Calculations on the etch step (*Si)2(*SiH)Si(OH) + H2O(g) + H2O(g) → (*Si)(*SiH)Si(OH)2 + *SiH + H2O(g) (H2O breaking the Si-Si back bond, with a second H2O as the proton's relay) on Si(100)-(2×1), with one OH and one H on each dimer, and every OH on the same side of the row (1.18 nm² cell) with RPBE//r²SCAN+rVV10 (remark: not checked against measurements; a better way to the gas may need less) yield a desorption energy of the gaseous product of 0.02 eV. With RPBE//r²SCAN+rVV10, we obtain for the etch step (*O)4Si + HF(g) + HF(g) → (*O)3SiF + *OH + HF(g) (HF breaking the Si-O back bond, with a second HF as the proton's relay) on bare α-quartz SiO2(0001), closed by siloxane bridges (periodic slab with a lateral area of 1.44 nm²) (remark: not checked against measurements; includes a rearrangement after desorption) a desorption energy of the gaseous product of -1.04 eV.